InAlN2 [P-4m2], [100] axis strained uniaxially by +3%
functional: HSE06
calculated smallest direct gap: 2.133 eV
lab value: Al0.5In0.5N (alloy, wurtzite, P63mc): optical gap 2.56 eV (film, sputtered on sapphire, degenerate n-type 10^20-10^21 cm-3, Burstein-Moss shifted)